When trichloro(cyclopentadienyl)hafnium adsorbed on a full inhibitor layer of (dimethylamino)trimethylsilane (bound by SiMe3(NMe2) + H* → SiC3H9* + C2H7N; 2.8 per nm²), less one molecule per cell, on amorphous SiO2 with 4.1 OH per nm² (1.45 nm² cell) is calculated with transition-state theory on HSE06-D3(BJ)//r2SCAN+rVV10 (remark: not checked against measurements; one patch of a glass that a learned potential made; the slab has a lower form; with estimated vibrations), the Arrhenius activation energy Ea,des for desorption of the intact molecule, T = 250 °C is 0.76 eV, the log10 k_des (k_des in s⁻¹) for desorption of the intact molecule at 150 °C is 8.7, the log10 k_des (k_des in s⁻¹) for desorption of the intact molecule at 250 °C is 10.4 and the log10 k_des (k_des in s⁻¹) for desorption of the intact molecule at 350 °C is 11.6.